hexagonal AlN(11-20) on top of tetragonal ZrO2(100) by r2SCAN+rVV10 with HSE06 band edges → band offset VBM(film) − VBM(substrate) 1.51 eV, band offset CBM(film) − CBM(substrate) 1.46 eV
MoSi2(110)/WSe2 monolayer by r2SCAN+rVV10 with HSE06 band edges (remark: this method failed a lab check: a barrier's change between two contacts, against spectra) → n-type Schottky barrier 0.568 eV, p-type Schottky barrier 1.181 eV
Cmcm Sr3Sn2O7(100) on F-43m AlAs(100) by r2SCAN+rVV10 → work of separation 1.47 J/m2, minimum atom–atom distance between film and substrate 1.78 Å, interface dipole -3.56 eV
substitutional As on the Si site at the NiSi(101)/Si(111) interface, 1.95×10¹⁴ per cm² by HSE06 (remark: a lone dopant may differ; an idealized interface; the same calculation in r2SCAN failed its lab check) → E(impurity at interface) − E(impurity in bulk Si) -1.08 eV, bulk-to-interface segregation energy ΔE_seg (NiSi bulk reference) -1.09 eV, impurity energy in bulk NiSi relative to bulk silicon 0.02 eV, electron barrier change due to interface doping, Φ_Bn(doped) − Φ_Bn(clean) 0.10 eV
Nb3Pb gate on Al2O3 by r2SCAN with HSE06 band edges (remark: a learned potential made the glass; doubtful) → p-type Schottky barrier 4.217 eV
Rh(111) on PbF2(111) (fluorite structure) by r2SCAN+rVV10 (remark: this method failed a lab check: a work of adhesion's change between two substrates) → work of separation 0.89 J/m2, effective work of adhesion min(W_sep, 2γ_metal) 0.89 J/m2, angle of contact 132 degrees
Mo(110) on top of B-terminated TaB2(0001) by r2SCAN+rVV10 (remark: this method failed its lab check) → work of separation 4.81 J/m2, effective work of adhesion min(W_sep, 2γ_metal) 4.81 J/m2, angle of contact 65 degrees
Ni3Si on Si(001), with segregated Bi by r2SCAN with HSE06 band edges (remark: this method failed its lab check) → n-type Schottky barrier 0.54 eV, p-type Schottky barrier 0.58 eV
BePd/Ga2AsSb(001) by r2SCAN → interfacial energy 0.70 J/m2
cubic LaTe(100)/grossite CaAl4O7(100) interface by r2SCAN+rVV10 with HSE06 band edges (remark: this method failed a lab check: a barrier's change between two metals on one substrate) → n-type Schottky barrier 0.29 eV, p-type Schottky barrier 5.59 eV
Pb(001) on top of TiN(001) by r2SCAN+rVV10 → work of separation 0.87 J/m2, effective work of adhesion min(W_sep, 2γ_metal) 0.87 J/m2, metal–substrate distance 2.92 Å
ScB2/InAlP2(110) by r2SCAN with HSE06 band edges (remark: this method failed its lab check) → n-type Schottky barrier 1.09 eV, p-type Schottky barrier 1.14 eV
hexagonal Ti2AlC(0001)/bcc Nb(111) interface by r2SCAN+rVV10 → work of separation 3.82 J/m2, minimum atom–atom distance between film and substrate 2.64 Å, contact potential difference Φ(film) − Φ(substrate) 0.89 eV
cubic RuS2(100)/tetragonal SrMoO4(001) interface by r2SCAN+rVV10 → work of separation 1.26 J/m2, minimum atom–atom distance between film and substrate 2.23 Å, interface dipole 0.76 eV
NiSi2/Si(111), with interfacial Te by r2SCAN → interfacial energy 0.72 J/m2
C2/m CoGe(001) on Pm-3m PrCd(100) by r2SCAN+rVV10 → work of separation 3.55 J/m2, minimum atom–atom distance between film and substrate 2.60 Å, contact potential difference Φ(film) − Φ(substrate) 1.15 eV